First-principles data

In2GaAl2N5 (space group R3m), +2% strain applied along the [1-100] axis by DD-r2SCANH -> calculated E_gap 2.29 eV
RbAg5 (space group P6/mmm) by HSE06 hybrid DFT (remark: doubtful) -> D(E) averaged from about 0.2 eV below to about 0.2 eV above EF 0.213 states/eV per atom
Ta4Cr (space group I4/m) by r2SCAN meta-GGA -> D(E) averaged from about 0.2 eV below to about 0.2 eV above EF 1.024 states/eV per atom
GaN, shear strain of +1.5% between the [0001] and [1-100] directions by HSE06 hybrid DFT -> calculated E_gap 3.16 eV; vs measured: unstrained GaN (2H, P63mc): band gap 3.39 eV (300 K)
Sn3GeTe4 (space group Pm) by rVV10 (remark: without LO-TO splitting) -> ω_max(Γ) 156 1/cm
FeNi7 (space group Fm-3m) by WC -> magnetic moment 0.91 Bohr magnetons per atom
Cs2KRbAu2P2 (space group Pm) by HSE06 hybrid DFT -> unit-cell edge length a 6.383 angstrom, unit-cell parameter b 6.567 angstrom, lattice parameter c 6.677 angstrom, mass density 5.306 g/cm3, mean nearest-neighbor separation 2.965 angstrom, β (conventional cell) 108.9 degrees
Zr2Zn3Si (space group Pmm2), on the lattice of Zr2Zn3Ga by r2SCAN meta-GGA -> D(E) averaged from about 0.2 eV below to about 0.2 eV above EF 0.408 states/eV per atom
Pd3NiZn2 (space group P4/mmm) by HSE06 hybrid DFT -> magnetic moment 0.16 Bohr magnetons per atom
LaRuC2 (space group Cmcm) by SCAN -> D(E) averaged from about 0.2 eV below to about 0.2 eV above EF 0.548 states/eV per atom
InGa2AlSb4 (space group I-4) by r2SCAN meta-GGA -> C13 37.15 GPa, C33 79.12 GPa, C44 38.62 GPa, Poisson's ratio (Hill) 0.252, empirical Vickers hardness estimate 4.616 GPa, polycrystalline longitudinal sound velocity 4.202 km s⁻¹
Sc2RuAl (space group Fm-3m), in the unit cell of Sc2RuCo by r2SCAN meta-GGA -> EPC constant λ 0.316, electronic mean free path at T = 300 K 7.326 nm
CrPdNi4 (space group F-43m) by r2SCAN+rVV10 (remark: not the ground state) -> magnetic moment 1.05 Bohr magnetons per atom
LaHf3 (space group P-6m2) by rev-vdW-DF2 (remark: doubtful: it includes the strain energy of another functional's geometry) -> enthalpy of formation 0.14 eV per atom
Cd2Al2Se5 (space group P-3m1) by r2SCAN+D3(BJ) (remark: without LO-TO splitting) -> ω_max(Γ) 470 1/cm
RhPdAs (space group F-43m) by PET-OMat-S (machine-learned potential) -> shear modulus (VRH average) 39.60 GPa, VRH Young's modulus 109.1 GPa, C11 191.2 GPa, C12 128.1 GPa, C44 46.11 GPa, Poisson's ratio (Hill) 0.378
V6GeSn5 (space group P3m1) by HSE06 hybrid DFT (remark: doubtful) -> magnetic moment 0.15 Bohr magnetons per atom
CaAuF5 (space group P-1), (001) plane strained biaxially by -1% by HSE06 hybrid DFT -> calculated E_gap 4.57 eV
LaY2Tl3Se6 (space group C2/m) by SevenNet-l3i5 (machine-learned potential) -> volume per atom 30.7 Å^3/atom
HfNbRuCu (space group Pmmm) by HSE06 hybrid DFT -> D(E) averaged from about 0.2 eV below to about 0.2 eV above EF 0.366 states/eV per atom, average electron speed at the Fermi level 5.293 10⁵ m/s
Au2SiSe3 (space group Cmc2_1) by rVV10 (remark: doubtful: it relaxed to a cell whose proportions differ from the given one's by over 8%) -> hole eff. mass (directional harmonic avg.) 0.671 mₑ, shear modulus (VRH average) 10.11 GPa, VRH Young's modulus 26.61 GPa, Poisson's ratio (Hill) 0.316
PbHOBr (space group P63mc) by SevenNet-l3i5 (machine-learned potential) -> lowest optical phonon frequency at Γ (imaginary shown as negative) 21.63 1/cm
Mg2Zn2S3Se (space group Pm), -0.8% strain applied along the [010] axis by r2SCAN-L -> volume per atom 21.7 Å^3/atom
Ge (space group Ia-3) by r2SCAN meta-GGA -> D(E) averaged from about 0.4 eV below to about 0.4 eV above EF 0.188 states/eV per atom, highest zone-center phonon frequency of the computed cell 248.6 1/cm